Computed values

GaN (wurtzite), Mg content 8.33% and Hf content 8.33% of cation sites, (0001) film under 0% biaxial strain, one quasirandom Ga40Mg4Hf4N48 supercell, lowest of the unconstrained polarization-reversal paths found, 48 f.u. reversed
functional: DFT (r2SCAN)
remark: not checked against measurements
polarisation switching barrier: 97.8 meV per formula unit

wurtzite Al0.75Sc0.25N with silicon substituted on 6.25% of cation sites and a compensating cation-vacancy concentration of 2.08% of cation sites, (0001) film under +2% biaxial strain, one quasirandom Al32Sc12Si3N48 supercell, lowest of the unconstrained polarization-reversal paths found, 48 f.u. reversed
functional: DFT-LDA
remark: not checked against measurements
polarisation switching barrier: 53.2 meV per formula unit

polar orthorhombic (Pca21) HfO2 with Sc on 6.25% of the cation sites and compensating vacancies on 1.56% of the O sites, (111) film at +1% biaxial strain, one quasi-random Hf30Sc2O63 cell, lowest unconstrained path found for polarization reversal in 32 formula units
functional: HSE06 on r²SCAN+rVV10 geometries
remark: not checked against measurements
polarisation switching barrier: 46.1 meV per formula unit

Ba,Mo-codoped polar orthorhombic HfO2 (Pca2₁) with 3.12% Ba and 3.12% Mo on the cation sites, no applied stress, one quasirandom Hf30BaMoO64 supercell, lowest-energy route found for polarity inversion of 32 f.u., path unconstrained
functional: DFT (r2SCAN)
remark: not checked against measurements
polarisation switching barrier: 35.9 meV per formula unit

AlN (wurtzite), In content 4.17% and Y content 4.17% of cation sites, stress-free, single Al44In2Y2N48 special quasirandom structure, collective polarization reversal through the hexagonal-BN-like intermediate
functional: DFT (r2SCAN)
remark: not checked against measurements
polarisation switching barrier: 249.5 meV per formula unit
reaction energy of polarization switching, E_final − E_initial, without dopant rearrangement: 2.4 meV per formula unit
spontaneous polarization P_s (half the switched charge along c): 129.6 μC/cm2

wurtzite Al0.75Sc0.25N with O on 6.25% of the anion sites and compensating vacancies on 2.08% of the cation sites, (0001) film at +1% biaxial strain, one quasi-random Al35Sc12N45O3 cell, uniform polarization reversal through the layered hexagonal structure
functional: DFT (PBEsol)
remark: not checked against measurements
polarisation switching barrier: 181.0 meV per formula unit
reaction energy of polarization switching, E_final − E_initial, without dopant rearrangement: 8.9 meV per formula unit

terbium-doped ZrO2 in the polar Pca2_1 phase, Tb on 6.25% of cation sites with compensating V_O on 1.56% of O sites, σ = 0, Zr30Tb2O63 SQS (one configuration), homogeneous P reversal through Pbcm, O anions traversing the metal planes
functional: DFT-LDA
remark: not checked against measurements
polarisation switching barrier: 143.5 meV per formula unit
reaction energy of polarization switching, E_final − E_initial, without dopant rearrangement: 14.1 meV per formula unit
spontaneous polarization P_s (half the switched charge along c): 67.9 μC/cm2

polar orthorhombic (Pca21) ZrO2 with Ce on 6.25% of the cation sites, (001) film at +3% biaxial strain, one quasi-random Zr30Ce2O64 cell, uniform polarization reversal with the polar and spacer layers swapping roles
functional: DFT (r2SCAN)
remark: not checked against measurements
polarisation switching barrier: 2.3 meV per formula unit
reaction energy of polarization switching, E_final − E_initial, without dopant rearrangement: 0.0 meV per formula unit
spontaneous polarization P_s (half the switched charge along c): 33.8 μC/cm2